Computed values

compound & space group & system & theory & remark & eigenvalue of the ¹³⁹La hyperfine interaction tensor with the smallest absolute value [MHz] & principal ¹³⁹La hyperfine coupling of second-largest magnitude [MHz] & largest-magnitude principal value of the HFC tensor A(¹³⁹La) [MHz] \\
\hline
corundum (Al₂O₃) & - & La–Y complex (La_Al–Y_Al), charge +2, spin 1, about C1 symmetry, nucleus: La with 10 O at 2.14 to 2.97 Å, part of the defect, 4.21 Å from the atom with the most spin & HSE06 & the isotropic part lacks core polarization & 44.3 & 68.3 & 128 \\
hexagonal La2O3 & P-3m1 & F on O's site next to a vacancy of O, charge -2, spin 3/2, on the O site with 6 La at a mean 2.73 Å and the O site with 4 La at a mean 2.39 Å, about Cs symmetry, nucleus: La with 5 O at 2.35 to 3.02 Å and 1 F at 2.91 Å, with the most spin, mean of 2 alike & HSE06 & hardly checked against measurements for such a metal; the ground state is unsure; the orbital term is left out, and may be large; the isotropic part lacks core polarization & 41.3 & 46.1 & 52.0 \\
HfO₂ & Pca2₁ & F–La complex (F_O–La_Hf), charge +1, spin 1/2, on the O site with 3 Hf at a mean 2.10 Å, about C1 symmetry, nucleus: La with 7 O at 2.29 to 2.97 Å and 1 F at 2.46 Å, part of the defect, 2.31 Å from the atom with the most spin & HSE06 & a lower, rearranged state exists; the electron may be partly the host's own; the isotropic part lacks core polarization & 61.5 & 62.3 & 211 \\